We ran rev-vdW-DF2 on Al(CH$_3$CH(CH$_2$)CH$_3$)2Br* on Al-terminated Al$_3$Ta(110) (remark: some starts fell apart, so it may be short-lived) and found that its shortest Al(adsorbate)–Al(surface) bond length is 2.68 Å, its smallest bond length between Al of the adsorbate and Ta of the surface is 2.83 Å, its smallest bond length between Br of the adsorbate and Al of the surface is 2.54 Å, its smallest bond length between C of the adsorbate and Al of the surface is 2.28 Å, its Al–Br bond length in the adsorbate is 2.63 Å and its longest Al–C bond in the adsorbed species is 2.20 Å.